First-principles data

dimerized Si(100)-(2×1) with one terminal Si-F bond per dimer atom, etch step (*Si)2(*SiF)SiF + Cl2(g) → (*Si)2SiClF + *SiClF (Cl2 breaking the Si-Si dimer bond), 1.18 nm² surface cell by HSE06-D3(BJ)//r2SCAN+rVV10 (remark: not checked against measurements) -> energy change on adsorption of the intact reactant (negative if bound) -0.21 eV
α-cristobalite SiO2(101) with a single-silanol surface concentration of 4.9 × 10¹⁴ cm⁻², reaction O-H* + SnMe(NMe2)3 → O-SnMe(NMe2)2* + HNMe2 (first ligand exchange), 1.63 nm² supercell by RPBE//r2SCAN+rVV10 (remark: not checked against measurements) -> energy change on reactant adsorption (adsorbed minus separated) -0.23 eV, energy of the separated products relative to the separated reactants -0.79 eV, reaction energy from separated reactants to separated products at the most favorable site found -0.68 eV, ΔE (separated reactants → adsorbed products, before desorption) -0.32 eV, desorption energy of the gaseous byproduct -0.47 eV
clean Ge(001) 2×1, reaction AlCl3(g) → AlCl2* + Cl* (dissociative adsorption; the two halves go to the two atoms of one dimer) at whichever two nearby dimer atoms give the lowest path (bare Ge and bare Ge), 2.56 nm² surface cell by r2SCAN+rVV10 (remark: not checked against measurements) -> energy of adsorption before reaction, with negative values for bound states -1.78 eV, reaction energy relative to the separated reactants -1.26 eV, reaction energy relative to the separated reactants, product at the best site found -1.42 eV
amorphous Si3N4 with 4.3 NH2 and 4.3 NH per nm², reaction N-H* + SiH3(NiPr2) → N-SiH3* + HNiPr2 (first ligand exchange), 1.16 nm² cell by RPBE//r2SCAN+rVV10 (remark: not checked against measurements; one patch of a glass that a learned potential made) -> energy change on reactant adsorption (adsorbed minus separated) 0.49 eV